Ti4Hg4Zn3 (space group #139) by r2SCAN meta-GGA -> max. atomic moment 0.93 Bohr magnetons, saturation magnetic polarisation Js 0.00 T, modulus of the electron spin polarization P(EF) 0.00 %, energy change from FM to the most stable non-FM ordering -16 meV per magnetic atom
Zr5In4 (space group #123), (3 0 1) facet by RPBE -> ΔE_O (RPBE) -3.39 eV